First-principles data

r2SCAN meta-GGA predicts that rhombohedral Pb2CdSnS4 (R-3m) (remark: doubtful) has a m_e* of 0.19 m_0.
TASK predicts that tetragonal RbNa2BN2 (I4/mmm) has a m_e* of 0.43 m_0.
DFT (PBEsol) predicts that trigonal RbTlHfF6 (P312) has a m_e* of 1.28 m_0.
r2SCAN meta-GGA gives cubic Sr6SnSiNF (F-43m) (remark: doubtful: the gap is so narrow that the bands may be inverted) a m_e* of 0.06 m_0.
r2SCAN meta-GGA predicts that tetragonal Pb5SSe2Te2 (I4mm) has a m_e* of 0.51 m_0.
HSE06 hybrid DFT predicts that orthorhombic In4S4TeSe (Imm2) has a m_e* of 0.26 m_0.
r2SCAN meta-GGA predicts that cubic K2SnWO6 (Fm-3m) (remark: doubtful) has a m_e* of 1.88 m_0.
r2SCAN meta-GGA predicts that triclinic Be2Zn3CdTe6 (P1) has a m_e* of 0.17 m_0.